Simulation summary

Formula	Space group	Method	Magnetic moment per atom [μ_B/atom]
ordered Na0.5Li0.5PuSe2	Cmcm	r2SCAN+rVV10	0.00